Simulation summary

## W3MoMn8 in P3m1
DFT (r2SCAN) results
states at Fermi level with spin-orbit coupling: 0.93 per eV per atom

## TaNiRuPt in Pmmm
DFT (r2SCAN) results
quadrupole coupling size (Ni): 9.20 MHz
highest NQR line (Ni): 5.13 MHz
field gradient Vzz (Ru): -5.95 ×10²¹ V/m²
field gradient's asymmetry (Ru): 0.91
quadrupole coupling size (Ru): 66.1 MHz
highest NQR line (Ru): 17.8 MHz